{"formula": "AgBi2Se3Cl", "sg": "P21/m", "xc": "r2SCAN+rVV10", "shear modulus G [GPa]": 19, "Young modulus [GPa]": 50}
{"formula": "ZrNb3C4", "sg": "R-3m, no. 166", "case": "wavelength: 633, thickness: 10", "xc": "r2SCAN, from the optical spectrum", "free-carrier plasma frequency ω_p [eV]": 5.58}
{"formula": "Sr2Sc2Sn2O", "sg": "I4/mmm, no. 139", "xc": "r2SCAN+rVV10", "crystal density [g/cc]": 4.93, "E_compound − E_competing phases [meV per atom]": -43, "cohesive energy of the solid [eV atom⁻¹]": 4.73, "Fermi-level density of states [per eV per atom]": 0.05}
{"formula": "caesium ozonide (CsO3)", "sg": "P21/c, no. 14", "xc": "HSE06", "computed smallest direct band-gap energy E_g,dir [eV]": 3.36, "bandgap calculated with spin–orbit coupling (SOC) [eV]": 3.25}
{"formula": "YPb2", "sg": "Cmcm", "xc": "r2SCAN, from the optical spectrum", "free-carrier plasma frequency ω_p [eV]": 5.28}
{"formula": "K2Cu3Ge5O14", "sg": "P-1, no. 2", "xc": "harmonic phonons (r2SCAN+U, with PBEsol+U's Born charges)", "lowest q = 0 optical phonon wavenumber at the r2SCAN+U level (negative for an unstable mode) [cm^-1]": 68, "highest Γ-point phonon frequency without LO-TO splitting (r2SCAN+U) [cm^-1]": 898, "wavenumber of the softest cell-doubling mode from r²SCAN+U (negative when imaginary) [cm^-1]": 31, "lowest phonon frequency ω_min in r2SCAN+U (negative if imaginary, otherwise set to 0) [cm^-1]": 0, "upper limit of the r²SCAN+U phonon spectrum [cm^-1]": 927, "centroid of the r2SCAN+U phonon DOS [cm^-1]": 372}
{"formula": "thortveitite-type YDS", "case": "temperature: 300, grain: 20, mass of: Y, mass: 114.8", "xc": "Boltzmann equation in the hybrid HSE06, with Y's mass set to 114.8", "average lattice thermal conductivity at room temperature from the Boltzmann transport equation (HSE06, mass of one element changed) [W m-1 K-1]": 9.14, "κ_L along the highest-κ_L direction with one element's mass modified (BTE, HSE06, 300 K) [W m-1 K-1]": 11.16, "HSE06 Boltzmann-transport lattice thermal conductivity κ_l along the poorest-conducting direction at room temperature after mass substitution on one element [W m-1 K-1]": 7.01, "ratio of maximum to minimum directional lattice thermal conductivity at room temperature from the Boltzmann transport equation with HSE06 and a modified atomic mass for one element": 1.59, "mean lattice thermal conductivity κ_l at room temperature from HSE06 Boltzmann transport, with all elements monoisotopic and one assigned a different mass [W m-1 K-1]": 9.15, "phonon ⟨Γ/ω⟩ at room temperature (HSE06, BTE, modified mass for one element) [%]": 1.57}
{"formula": "Zr3TiN4", "sg": "R-3m", "xc": "r2SCAN", "r2SCAN electron-phonon resistivity at room temperature in the lowest-resistivity direction [μΩ-cm]": 20.57}